First-principles data

Formula	Space group	Case	Method	Theoretical E_g [eV]
MgCN2	R-3m	-1% biaxial strain in the (11-20) plane	mBEEF	4.6
TaWAu8	Cmmm	-	HSE06	0.0